Calculated properties

1. CdSbI (space group No. 11), atomically thin sheet, 2 layers: HISS+SOC calculated minimum direct band gap 1.023 eV
2. Au₄Ag₇Sb (space group No. 12), neutral Nᵢ, 36-atom cell, from the pure elements: DFT-PBEsol energy of formation 2.95 eV